ωB97M-V//ωB97X-D3(BJ) gives the gas-phase dissociative ionization e⁻ + AsH2(NEtMe) → AsH(NEtMe) + H⁺ + 2 e⁻ (remark: not checked against measurements) a thermochemical threshold E_th(0 K) of 16.27 eV.
hybrid DFT (HSE06) gives a stack of monoclinic ZrO2(010) between TiN(001) electrodes (interface-2) (remark: one small model of the interface; this method failed its lab check) an electron Schottky barrier height at the metal/oxide interface of 0.54 eV.
DFT (r2SCAN) predicts that a free-standing 1.17 nm thick (001) film of MoSi2 (space group I4/mmm) (9 atomic layers, both faces Si-terminated and cut 1.29 Å above the next Mo layer, with 9.7 Cl atoms/nm² adsorbed in an ordered layer on the top face, 300 K, current along [010], by projection on atomic spheres) (remark: the adsorbed atoms are so close that they probably repel and overlap) has a relative contribution of adsorbed chlorine to the ballistic conductance of 2.9 %, a ballistic conductance projected onto layer 1 from the top (Si), normalised to the total of 2.3 %, a ballistic conductance projected onto layer 2 from the top (Mo), normalised to the total of 40.7 %, a ballistic conductance projected onto layer 3 from the top (Si), normalised to the total of 1.0 %, a ballistic conductance projected onto layer 4 from the top (Si), normalised to the total of 1.8 % and a ballistic conductance projected onto layer 5 from the top (Mo), normalised to the total of 15.9 %.
HISS predicts that a water molecule taken up intact or as two OH groups by an amorphous oxide of indium, gallium and zinc in the atomic ratio 3:1:1 (at a site beside a void where it rests at charge 0 as two hydroxyls, with O bonded to Ga at 1.89 Å, In at 2.23 Å, and O bonded to Ga at 1.97 Å, In at 2.23 Å) (remark: a learned potential made the glass; not checked against measurements, and a related check on crystals missed; one site in one model) has an energy difference ΔE (two hydroxyls minus intact molecule) of -0.47 eV.
PBE0-D3(BJ) predicts that gaseous POCl3 has a P-O bond length (central atom to ligand) of 1.451 Å, a P-Cl bond length (central atom to ligand) of 1.998 Å, an IAO net atomic charge on the central phosphorus atom of 1.56 e and a Bader partial charge on the P centre of 3.17 e.
r2SCAN+rVV10 predicts that Gd-doped polar orthorhombic Hf0.5Zr0.5O2 (Pca2₁) with Gd on 6.25% of cation sites and charge-compensating vacancies on 1.56% of O sites (ε_xx = ε_yy = +3% referred to the polar phase's (001) plane, this phase's own lowest-energy orientation, one SQS realization, Hf15Zr15Gd2O63) (remark: not checked against measurements) has a relative energy (polar Pca2_1 film = 0) of -24.7 meV per formula unit.
r2SCAN-D4//ωB97X-D3(BJ) predicts that gaseous Mo(CO)(N2)⁻ (quartet, anion of: carbonyl(dinitrogen)molybdenum) (remark: a ground state's spin is unsure) has a sextet–quartet electronic energy gap, E(sextet) − E(quartet) of 0.63 eV.
DFT (r2SCAN) predicts that a lanthanum-on-aluminum substitution (LaAl) in cubic Al3Sc (scandium trialuminide) (space group Pm-3m, no. 221) has a q_Bader(La) of 0.34 e, an atomic magnetic moment of lanthanum of 0.0 μB, a relaxation volume of 25.9 Å3, a shortest La-Al interatomic distance of 2.94 Å and a shortest La-Sc interatomic distance of 3.03 Å.